According to r²SCAN, Mn$_{6}$Co$_{5}$Ru (space group Immm, no. 71) has a volume of 12 Å³ per atom.